DFT results

PBEsol run on Rb2TiWN4 (I-4, no. 82) finished: heat of formation = -0.86 eV atom⁻¹